MgFeAlO4 [Imma, No. 74] / r²SCAN+U / electric field gradient Vzz at Mg 0.82 ×10²¹ V/m² / quadrupole asymmetry parameter for magnesium 0.33 / magnitude of the Mg quadrupole coupling constant 3.95 MHz / maximum magnesium nuclear quadrupole resonance (NQR) frequency 1.16 MHz / electric field gradient Vzz at Fe 1.11 ×10²¹ V/m² / quadrupole asymmetry parameter for iron 0.61